Computed values

* bond scission of adsorbed CH2C(CH)OH that gives CH2C(CH)O* and H* on ruthenium (10-11): harmonic transition-state theory on rev-vdW-DF2 (remark: this method missed its lab check on barriers) log10 of the rate constant of the forward reaction in s⁻¹ at 200 °C 5.8, log10 of the rate constant of the forward reaction in s⁻¹ at 300 °C 7.1, log10 of the rate constant of the forward reaction in s⁻¹ at 400 °C 7.9, common logarithm of the rate constant of the back reaction in s⁻¹ per site, at 300 °C and unit coverages 2.9